First-principles data

Crystal & Space group & Functional & Result \\
\hline
W2Mo2Se6TeS & P3m1, No. 156 & GLLB-SC & conduction-band effective mass 0.68 m₀ \\
Ba4Zr2SnPbO12 & I4/mmm & r2SCAN & mixing energy relative to Ba2ZrPbO6 and Ba2ZrSnO6 in the P4/mmm structure -1.686 meV per atom \\